Task: estimate the r2SCAN meta-GGA result for the carbon–gallium complex (C_O–Ga_Al) in sapphire (Al2O3) (charge +2, atom: Al with 5 O at 1.78 to 2.02 Å and 1 C at 2.05 Å, 2.0 Å from the defect).
Answer: ground-state partial charge on aluminum from Bader analysis 2.49 e and change in Al Bader charge relative to the perfect crystal -0.03 e